{"compound": "sylvanite AgAuTe4", "method": "PBE+D3", "isotropic shear modulus [GPa]": 23.9, "isotropic Young's modulus [GPa]": 59.8, "isotropic Poisson's ratio": 0.252, "elastic constant C11 [GPa]": 67.3, "elastic constant C12 [GPa]": 33.6, "elastic constant C13 [GPa]": 22.7}